gas-phase reaction BBr → B + Br; PBE0-D3(BJ); B-Br internuclear distance to the outgoing ligand in the undissociated reactant: 1.889 Å; summed Wiberg-Mayer bond order to the departing ligand: 1.64; relaxed force constant of the breaking bond: 266 N/m; QTAIM charge of the leaving ligand in the reactant: -0.66 e; electronic dissociation energy with fragments kept at their geometries in the reactant: 443 kJ/mol